1. TiTaTe [P4/nmm]: r2SCAN+rVV10 E_f -0.51 eV/atom
2. CsCdBSe3 [Aem2]: DFT-r2SCAN E_f -0.74 eV/atom